Calculated properties

Sn2Ni3Cu2 (C2/m), at 3 GPa
functional: PBEsol
volume per atom: 15.0 Å³ per atom

Sc2CI2 (R-3m), started as C2/m
functional: r²SCAN+D3(BJ)
theoretical band gap Eg: 0.33 eV

PbAu4 (I4/m)
functional: PBEsol
bulk modulus: 118 GPa

GaIn2P2As (Immm), at 15 GPa
functional: PBEsol
remark: doubtful
extinction coefficient at 589 nm: 2.224

PtCaO3 (Cmcm), +2.25% shear strain between [100] and [010]
functional: TASK
remark: doubtful
directionally averaged hole effective mass (harmonic mean): 2.147 m0

RhSrBaGe (R3m), -2% biaxial strain in the (0001) plane
functional: PBEsol
remark: doubtful
mean Fermi velocity ⟨vF⟩: 2.138 10⁵ m/s

Sc2GeSe4 (Fd-3m)
functional: PBEsol
frequency of the lowest Γ-point optical mode (negative values denote imaginary frequencies): 64.80 cm⁻¹

Ta4Hf3N7 (C2/m)
functional: LDA
average DOS within approximately ±0.4 eV of the Fermi level: 0.267 states/eV per atom